Simulation summary

Q: What does r2SCAN give for SrAgZn2F8 (I-4)?
A: The energy above hull is 92 meV/atom, the cohesive energy is 3.82 eV/atom and the density is 4.95 g/cm³.

Task: estimate the r2SCAN result for Ra3Mo2O6N2 (R-3m).
Answer: mean Bader basin volume (Ra) 27.0 Å³, mean Bader basin volume (Mo) 11.5 Å³, mean Bader basin volume (O) 15.5 Å³ and mean Bader basin volume (N) 19.6 Å³

Q: What does r²SCAN+rVV10 give for C22H42Si2 (P-1, no. 2)?
A: The electron density of states mass is 6.9 m_e, the effective density of conduction states at 300 K is 4.5e+20 per cm³, the distance to the next conduction band is 0.04 eV, the hole mass is 2.7 m_e, the hole density of states mass is 4.5 m_e and the effective density of valence states at 300 K is 2.4e+20 per cm³.

Task: estimate the r2SCAN result for YScMg2Pd4 (R-3m, no. 166).
Answer: interband ε2 (3 eV) 6.4 and interband ε2 (5 eV) 6.9

Task: estimate the r2SCAN result for Pd5Au6Zn (Immm, no. 71).
Answer: absorption of a small sphere in water (400 to 700 nm) 20 μm²/μm³ and absorption of a small sphere in water (700 to 1350 nm) 5.5 μm²/μm³

Q: What does r2SCAN give for rock-salt neodymium phosphide?
A: The absorption of a small sphere in water (400 to 700 nm) is 12 μm²/μm³ and the absorption of a small sphere in water (700 to 1350 nm) is 5.7 μm²/μm³.

Q: What does r²SCAN+U give for Na3Ni2OsO6 (C2/m, no. 12)?
A: The distance to the next valence band of its spin is 0.01 eV.

Q: What does r2SCAN give for CdSbS2Cl (Pnma)?
A: The shear modulus is 17.8 GPa, the Young's modulus is 45.9 GPa, the Poisson ratio is 0.29, the density is 4.63 g/cm³, the hydrostatic bulk modulus is 34.5 GPa and the universal anisotropy index is 0.50.

Task: estimate the r²SCAN+rVV10 result for Ba2MnThSe5 (Cmc21, no. 36).
Answer: mean Bader charge (Ba) 1.46 e, mean Bader charge (Mn) 1.07 e, mean Bader charge (Th) 2.22 e and mean Bader charge (Se) -1.24 e

Task: estimate the r2SCAN result for MgTi2Sn (P4/mmm).
Answer: formation energy -0.21 eV/atom

Q: What does r2SCAN give for Cs2Au2Hg (C2/c)?
A: The formation energy is -0.32 eV/atom.

Q: What does r2SCAN give for FeTh8S17 (C2/m, no. 12)?
A: The volume is 24.1 Å³/atom.